First-principles data

NaSb (P6_3/mmc), input structure: wurtzite (B4) | r2SCAN+rVV10 (remark: doubtful: it includes the strain energy of another functional's geometry) | energy relative to the P21/c structure: 733.5 meV/atom
rutile hafnia (P4_2/mnm) | DFT-PBE | energy relative to the P21/c structure: 27.52 meV/atom
zirconium dioxide (ZrO2) (Pca2_1) | DFT-PBE (remark: doubtful: it includes the strain energy of another functional's geometry) | energy relative to the P21/c structure: 21.89 meV/atom
zirconium diselenide (ZrSe2) (P4_2/nmc) | DFT-PBEsol | energy relative to the P21/c structure: 174.2 meV/atom
trigonal selenium | DFT (LDA) (remark: doubtful: it includes the strain energy of another functional's geometry) | energy relative to the P21/c structure: -67.74 meV/atom
rutile TiO2 (P42/mnm) | MACE-MPA-0 (machine-learned potential) | energy relative to the P21/c structure: -54.03 meV/atom
WO3 (Pm-3m) | PET-OMAD-S (machine-learned potential) | energy relative to the P21/c structure: 21.47 meV/atom
iron(III) tantalate (FeTaO4) (P2/c) | PET-OMat-S (machine-learned potential) | energy relative to the P21/c structure: -27.61 meV/atom